- niobium disulphide (NbS2), isolated sheet: PBE+D3(BJ) enthalpy of formation -1.06 eV per atom
- TaVCN in P3m1, trigonal: MACE-MPA-0 (machine-learned potential) enthalpy of formation -0.56 eV per atom
- LaScTaNbO8 in Cm, 1 + 1 superlattice: SevenNet-l3i5 (machine-learned potential) enthalpy of formation -3.05 eV per atom
- Zr2TaTiSi4 in Pm, monoclinic, SL with (m, n) = (2, 2): DFT (PBE) enthalpy of formation -0.77 eV per atom
- HfMgZn4 in F-43m, cubic, SL with (m, n) = (1, 1): DFT (PBEsol) (remark: doubtful: it includes the strain energy of another functional's geometry) enthalpy of formation -0.08 eV per atom
- BiSbSe3, sheet: DFT (r2SCAN) (remark: doubtful: it includes the strain energy of another functional's geometry) enthalpy of formation -0.33 eV per atom
- Pt2BiSn in P-6m2, hexagonal: DFT (r2SCAN) enthalpy of formation -0.41 eV per atom
- CrMoN2 in P3m1, trigonal, SL with (m, n) = (2, 2): DFT-LDA enthalpy of formation -0.87 eV per atom